Q: What does DFT (r2SCAN) give for a Ga atom (neighbours O at 1.81, 1.82, 1.88 and 1.90 Å; nearest metal Zn at 3.01 Å; 2.41 Å from the defect) at interstitial H (charge +1; as a hydroxyl; nearest metals Ga at 2.4 Å, Zn at 2.7 Å, Zn at 2.9 Å, Zn at 2.9 Å and Ga at 3.1 Å) in low-density non-crystalline InGaZnO₄ (mass density 5.24 g/cm³) (remark: such values missed their lab check; a learned potential made the glass)?
A: The C_Q(⁷¹Ga) is -10.8 MHz and the quadrupolar asymmetry parameter η_Q is 0.47.